Calculated properties

Within r2SCAN on HSE06 geometries, the Ag_{Al} defect in AlN (-1 charge state, S = 1/2, near-C3v symmetry) is found to have an integrated spin density summed over all Ag sites of 0.30 electrons, an integrated spin density summed over all Al sites of 0.02 electrons and an integrated spin density summed over all N sites of 0.68 electrons. Ag on Ge's site in rutile GeO2 (space group P42/mnm) (charge -1, spin 1, about D2h symmetry) was studied in hybrid DFT (HSE06), where its integrated spin density summed over all Ag sites equals 0.94 electrons, its integrated spin density summed over all Ge sites equals 0.01 electrons and its integrated spin density summed over all O sites equals 1.04 electrons. Within DD-PBE0 on HSE06 geometries, the Ag_{Ga} defect in monoclinic Ga2O3 (q = -1, S = 1/2, 6-fold coordinated Ga site with a mean O–Ga distance of 2.00 Å, approximate C1 symmetry) is found to have an integrated spin density summed over all Ag sites of 0.57 electrons, an integrated spin density summed over all Ga sites of 0.00 electrons and an integrated spin density summed over all O sites of 0.43 electrons. Within hybrid DFT (HSE06), the Ag_{Al} defect in alpha-Al2O3 (q = +1, S = 1/2, approximately C1 symmetry) is found to have an integrated spin density summed over all Ag sites of 0.34 electrons, an integrated spin density summed over all Al sites of -0.01 electrons and an integrated spin density summed over all O sites of 0.67 electrons.